Co (space group P63/mmc, hexagonal), cleavage through a sheet of Ru on Co sites in the (0001) plane, 4.78 Ru per nm² or 1 per 4 primitive cells of the plane, neutral cell, cut between atomic planes 1.98 Å apart; r2SCAN+rVV10 on rescaled PBEsol geometries (remark: not checked against measurements); change in the rigid work of separation per Ru atom (from the pure crystal's): -0.10 eV; peak traction (in rigid separation, estimated at PBEsol's peak opening): 35.9 GPa; relative change in the peak traction (from the pure crystal's, estimated at PBEsol's peak opening): -2.5 %